DFT results

When BaSrTi₂O₆ (barium strontium titanium oxide) [P4/mmm] is calculated with PBE, the CBM effective mass is 0.59 m₀.

When Ba₃HfTi₂O₉ (barium hafnium titanium oxide) [Cmm2] is calculated with PBE, the CBM effective mass is 0.64 m₀.